Computed values

| formula | system | method | remark | result |
|---|---|---|---|---|
| amorphous In$_2$O$_3$ (a-In$_2$O$_3$) | O atom (bonded to 4 In; 2.66 Å from the defect) at an O vacancy holding two H (charge 0; as two H on metals; the missing O was bonded to 4 In; nearest metals In at 2.1 Å, In at 2.4 Å, In at 2.7 Å, In at 2.8 Å and In at 3.5 Å) | LAK on r²SCAN geometries | such values missed their lab check; a learned potential made the glass; includes a lasting rearrangement of the glass | quadrupole coupling C_Q of ¹⁷O 2.05 MHz |
| melt-quenched amorphous InGaZnO$_4$ (quench rate 270 K/ps) | O atom (bonded to 2 In and 1 Zn; to 2 In and 2 Zn without the defect; 3.56 Å from the defect) at interstitial H (charge -1; as H on metal; nearest metals In at 1.8 Å, Zn at 2.1 Å, In at 2.8 Å, Ga at 3.1 Å and Zn at 3.3 Å) | LAK on r²SCAN geometries | such values missed their lab check; a learned potential made the glass; usually not the lowest form at this charge; includes a lasting rearrangement of the glass | quadrupole coupling C_Q of ¹⁷O 3.23 MHz |
| amorphous In-Ga-Zn oxide (In:Ga:Zn = 5:1:3) | O atom (bonded to 3 In and 1 Zn; 2.66 Å from the defect) at interstitial H (charge -1; as H on metal; nearest metals Zn at 1.7 Å, In at 1.7 Å, Zn at 2.5 Å, In at 3.1 Å and In at 3.3 Å) | r2SCAN meta-GGA | such values missed their lab check; a learned potential made the glass; usually not the lowest form at this charge | quadrupole coupling C_Q of ¹⁷O -1.20 MHz; field-gradient asymmetry η 0.25 |
| amorphous In-Ga-Zn oxide (In:Ga:Zn = 1:1:2) | O atom (bonded to 1 Ga and 2 Zn at 1.81 to 1.93 Å), defect-free, quenched sample 5 | HSE06 on r²SCAN geometries | such values missed their lab check; a learned potential made the glass | quadrupole coupling C_Q of ¹⁷O 3.77 MHz |
| non-crystalline In–Ga–Zn oxide with [In]:[Ga]:[Zn] = 1:3:6 | O atom (bonded to 1 Ga and 3 Zn; to 1 Ga and 2 Zn without the defect; 3.78 Å from the defect) at an O vacancy holding one H (charge -1; as H on metal; the missing O was bonded to 2 Ga and 1 Zn; nearest metals Ga at 1.8 Å, Zn at 2.0 Å, Ga at 2.4 Å, Zn at 2.5 Å and Zn at 3.1 Å) | r2SCAN meta-GGA | such values missed their lab check; a learned potential made the glass; it may ionize in a larger cell; metals trap two of the electrons, and in HSE06 such forms are almost never as stable as charge +1; the sign means little, as η is near 1 | quadrupole coupling C_Q of ¹⁷O -2.42 MHz; field-gradient asymmetry η 0.99 |
| non-crystalline In-Zn oxide of metal composition In:Zn = 1:2 | O atom (bonded to 1 In and 3 Zn; 3.21 Å from the defect) at an O vacancy holding one H (charge +1; as H on metal; the missing O was bonded to 1 In and 2 Zn; nearest metals Zn at 1.9 Å, In at 2.0 Å, Zn at 2.0 Å, In at 3.2 Å and Zn at 3.3 Å) | r2SCAN meta-GGA | such values missed their lab check; a learned potential made the glass | quadrupole coupling C_Q of ¹⁷O -2.49 MHz; field-gradient asymmetry η 0.17 |
| non-crystalline In-Zn oxide of metal composition In:Zn = 1:5 | O atom (bonded to 2 In and 2 Zn; 2.93 Å from the defect) at interstitial H (charge -1; as a hydroxyl; nearest metals Zn at 2.3 Å, Zn at 2.3 Å, Zn at 2.6 Å, Zn at 2.7 Å and Zn at 2.9 Å) | HSE06 on r²SCAN geometries | such values missed their lab check; a learned potential made the glass; it may ionize in a larger cell; metals trap two of the electrons, and in HSE06 such forms are almost never as stable as charge +1 | quadrupole coupling C_Q of ¹⁷O -2.10 MHz |
| non-crystalline Ga-Zn oxide of metal composition Ga:Zn = 1:5 | O atom (bonded to 1 Ga and 3 Zn; 3.40 Å from the defect) at interstitial H (charge +1; as a hydroxyl; nearest metals Zn at 2.4 Å, Zn at 2.4 Å, Zn at 2.6 Å, Zn at 2.8 Å and Zn at 2.8 Å) | LAK on r²SCAN geometries | such values missed their lab check; a learned potential made the glass; includes a lasting rearrangement of the glass | quadrupole coupling C_Q of ¹⁷O 1.85 MHz |
| amorphous In-Ga-Zn oxide (In:Ga:Zn = 2:1:1) | O atom (bonded to 1 In and 3 Ga at 2.00 to 2.14 Å), defect-free, quenched sample 4 | r²SCAN with semicore states | such values missed their lab check; a learned potential made the glass | quadrupole coupling C_Q of ¹⁷O 2.10 MHz |
| non-crystalline Ga-Zn oxide of metal composition Ga:Zn = 1:2 | O atom (bonded to 1 Ga and 3 Zn at 1.84 to 2.14 Å), no defects, quench #1 | r2SCAN meta-GGA | such values missed their lab check; a learned potential made the glass | quadrupole coupling C_Q of ¹⁷O 3.14 MHz; field-gradient asymmetry η 0.31 |
| non-crystalline In-Zn oxide of metal composition In:Zn = 1:3 | O atom (bonded to 4 In at 2.18 to 2.25 Å), no defects, quench #3 | r²SCAN with semicore states | such values missed their lab check; a learned potential made the glass | quadrupole coupling C_Q of ¹⁷O -2.13 MHz |
| non-crystalline Ga-Zn oxide of metal composition Ga:Zn = 2:1 | O atom (bonded to 3 Ga; 3.52 Å from the defect) at an O vacancy holding one H (charge -1; as H on metal; the missing O was bonded to 2 Ga and 1 Zn; nearest metals Ga at 1.3 Å, Ga at 2.0 Å, Zn at 2.1 Å, Ga at 3.1 Å and Ga at 3.3 Å) | r2SCAN meta-GGA | such values missed their lab check; a learned potential made the glass; metals trap two of the electrons, and in HSE06 such forms are almost never as stable as charge +1 | quadrupole coupling C_Q of ¹⁷O 5.35 MHz; field-gradient asymmetry η 0.06 |
| non-crystalline In–Ga–Zn oxide with [In]:[Ga]:[Zn] = 3:2:1 | O atom (bonded to 1 In, 1 Ga and 2 Zn; 2.88 Å from the defect) at interstitial H (charge +1; as a hydroxyl; nearest metals Zn at 2.4 Å, Ga at 2.5 Å, In at 2.6 Å, In at 2.9 Å and Ga at 3.0 Å) | LAK on r²SCAN geometries | such values missed their lab check; a learned potential made the glass | quadrupole coupling C_Q of ¹⁷O -2.62 MHz |
| amorphous In-Ga-Zn oxide (In:Ga:Zn = 1:2:1) | O atom (bonded to 2 In and 2 Ga; to 1 In and 2 Ga without the defect; 3.54 Å from the defect) at interstitial H (charge -1; as a hydroxyl; nearest metals Ga at 2.3 Å, In at 2.4 Å, Ga at 2.6 Å, Zn at 2.6 Å and In at 2.6 Å) | LAK on r²SCAN geometries | such values missed their lab check; a learned potential made the glass; metals trap two of the electrons, and in HSE06 such forms are almost never as stable as charge +1; includes a lasting rearrangement of the glass | quadrupole coupling C_Q of ¹⁷O -3.31 MHz |
| non-crystalline In–Ga–Zn oxide with [In]:[Ga]:[Zn] = 4:1:1 | O atom (bonded to 3 In; 3.01 Å from the defect) at an O vacancy holding one H (charge -1; as H on metal; the missing O was bonded to 3 In and 1 Zn; nearest metals Zn at 1.6 Å, In at 2.1 Å, In at 2.2 Å, In at 3.6 Å and In at 3.7 Å) | HSE06 on r²SCAN geometries | such values missed their lab check; a learned potential made the glass; it may ionize in a larger cell; metals trap two of the electrons, and in HSE06 such forms are almost never as stable as charge +1; includes a lasting rearrangement of the glass; the sign means little, as η is near 1 | quadrupole coupling C_Q of ¹⁷O 2.35 MHz |
| amorphous In-Ga-Zn oxide (In:Ga:Zn = 3:1:2) | O atom (neighbours Ga at 1.84 Å (which has 4 O), Zn at 1.95 Å (4 O), Ga at 1.96 Å (5 O); 2.96 Å from the defect) at an O vacancy (charge 0; the missing O was bonded to 1 In, 1 Ga and 2 Zn; nearest metals In at 1.4 Å, Zn at 1.8 Å, Zn at 2.6 Å, Ga at 3.0 Å and Ga at 3.6 Å) | LAK on r²SCAN geometries | such values missed their lab check; a learned potential made the glass | quadrupole coupling C_Q of ¹⁷O 5.73 MHz; field-gradient asymmetry η 0.56 |
| non-crystalline In–Ga–Zn oxide with [In]:[Ga]:[Zn] = 1:4:1 | O atom (bonded to 1 In and 2 Ga; 2.55 Å from the defect) at an O vacancy holding one H (charge -1; as H on metal; the missing O was bonded to 3 Ga; nearest metals Ga at 1.8 Å, Ga at 2.2 Å, Ga at 2.4 Å, Ga at 2.8 Å and Zn at 3.2 Å) | HSE06 on r²SCAN geometries | such values missed their lab check; a learned potential made the glass; it may ionize in a larger cell; metals trap two of the electrons, and in HSE06 such forms are almost never as stable as charge +1 | quadrupole coupling C_Q of ¹⁷O 6.66 MHz |
| non-crystalline In-Zn oxide of metal composition In:Zn = 1:1 | O atom (bonded to 3 In and 1 Zn at 1.92 to 2.41 Å), no defects, quench #4 | HSE06 on r²SCAN geometries | such values missed their lab check; a learned potential made the glass | quadrupole coupling C_Q of ¹⁷O 3.55 MHz |
| amorphous In-Ga oxide (In:Ga = 3:1) | O atom (bonded to 3 In and 1 Ga; 1.78 Å from the defect) at an O vacancy (charge +2; the missing O was bonded to 2 In and 1 Ga; nearest metals In at 2.1 Å, Ga at 2.4 Å, In at 2.8 Å, In at 3.1 Å and In at 3.5 Å) | r2SCAN meta-GGA | such values missed their lab check; a learned potential made the glass; includes a lasting rearrangement of the glass | quadrupole coupling C_Q of ¹⁷O -2.40 MHz; field-gradient asymmetry η 0.47 |
| non-crystalline In–Ga–Zn oxide with [In]:[Ga]:[Zn] = 2:2:1 | O atom (bonded to 2 In and 1 Ga; 2.99 Å from the defect) at interstitial H (charge -1; as H on metal; nearest metals Ga at 1.8 Å, In at 1.9 Å, Ga at 2.8 Å, In at 3.1 Å and In at 3.3 Å) | r2SCAN meta-GGA | such values missed their lab check; a learned potential made the glass; usually not the lowest form at this charge | quadrupole coupling C_Q of ¹⁷O 4.87 MHz; field-gradient asymmetry η 0.59 |
| non-crystalline In–Ga–Zn oxide with [In]:[Ga]:[Zn] = 2:1:2 | O atom (bonded to 2 In, 1 Ga and 1 Zn at 1.95 to 2.14 Å), no defects, quench #4 | HSE06 on r²SCAN geometries | such values missed their lab check; a learned potential made the glass; the sign means little, as η is near 1 | quadrupole coupling C_Q of ¹⁷O 1.37 MHz |
| non-crystalline In–Ga–Zn oxide with [In]:[Ga]:[Zn] = 10:1:1 | O atom (bonded to 2 In and 1 Zn; 3.82 Å from the defect) at an O vacancy holding one H (charge +1; as H on metal; the missing O was bonded to 4 In; nearest metals In at 2.0 Å, In at 2.3 Å, In at 2.6 Å, In at 2.7 Å and Ga at 3.4 Å) | LAK on r²SCAN geometries | such values missed their lab check; a learned potential made the glass | quadrupole coupling C_Q of ¹⁷O 3.70 MHz |
| non-crystalline Ga-Zn oxide of metal composition Ga:Zn = 1:1 | O atom (bonded to 3 Ga; 3.99 Å from the defect) at interstitial H (charge +1; as a hydroxyl; nearest metals Ga at 2.2 Å, Zn at 2.4 Å, Zn at 2.5 Å, Zn at 2.6 Å and Ga at 2.7 Å) | r2SCAN meta-GGA | such values missed their lab check; a learned potential made the glass | quadrupole coupling C_Q of ¹⁷O 4.67 MHz; field-gradient asymmetry η 0.47 |
| amorphous Ga-Zn oxide (Ga:Zn = 5:1) | O atom (bonded to 3 Ga at 1.86 to 1.91 Å), defect-free, quenched sample 2 | r²SCAN with semicore states | such values missed their lab check; a learned potential made the glass | quadrupole coupling C_Q of ¹⁷O 5.75 MHz |
| non-crystalline In–Ga–Zn oxide with [In]:[Ga]:[Zn] = 2:3:1 | O atom (bonded to 3 Ga at 1.84 to 2.11 Å), no defects, quench #1 | r2SCAN meta-GGA | such values missed their lab check; a learned potential made the glass | quadrupole coupling C_Q of ¹⁷O 4.31 MHz; field-gradient asymmetry η 0.44 |
| non-crystalline In–Ga–Zn oxide with [In]:[Ga]:[Zn] = 5:1:6 | O atom (bonded to 3 In and 1 Zn at 2.06 to 2.24 Å), no defects, quench #4 | r2SCAN meta-GGA | such values missed their lab check; a learned potential made the glass | quadrupole coupling C_Q of ¹⁷O 2.31 MHz; field-gradient asymmetry η 0.63 |
| amorphous In-Ga-Zn oxide (In:Ga:Zn = 3:1:1) | O atom (bonded to 4 In; 3.05 Å from the defect) at an O vacancy holding one H (charge +1; as H on metal; the missing O was bonded to 2 In and 1 Ga; nearest metals Ga at 1.6 Å, In at 2.2 Å, In at 2.6 Å, In at 3.2 Å and In at 3.6 Å) | HSE06 on r²SCAN geometries | such values missed their lab check; a learned potential made the glass | quadrupole coupling C_Q of ¹⁷O 2.50 MHz |
| amorphous Ga$_2$O$_3$ (a-Ga$_2$O$_3$) | O atom (bonded to 3 Ga at 1.84 to 1.97 Å), no defects, quench #2 | r²SCAN with semicore states | such values missed their lab check; a learned potential made the glass; the sign means little, as η is near 1 | quadrupole coupling C_Q of ¹⁷O 3.70 MHz |
| non-crystalline In-Ga oxide of metal composition In:Ga = 1:2 | O atom (bonded to 1 In and 2 Ga; 3.55 Å from the defect) at an O vacancy holding two H (charge +2; as one H on metal and a hydroxyl; the missing O was bonded to 4 Ga; nearest metals Ga at 1.8 Å, Ga at 2.0 Å, Ga at 2.2 Å, Ga at 2.2 Å and Ga at 3.3 Å) | HSE06 on r²SCAN geometries | such values missed their lab check; a learned potential made the glass | quadrupole coupling C_Q of ¹⁷O 5.18 MHz |
| non-crystalline In–Ga–Zn oxide with [In]:[Ga]:[Zn] = 1:3:2 | O atom (bonded to 1 In and 2 Ga; 3.80 Å from the defect) at interstitial H (charge -1; as H on metal; nearest metals Zn at 1.6 Å, Ga at 2.2 Å, Zn at 2.7 Å, Ga at 2.9 Å and In at 3.0 Å) | LAK on r²SCAN geometries | such values missed their lab check; a learned potential made the glass; usually not the lowest form at this charge | quadrupole coupling C_Q of ¹⁷O 4.64 MHz |